Calculated properties

[r²SCAN] NaCa2 (#129): net magnetic moment = 0.00 μB per atom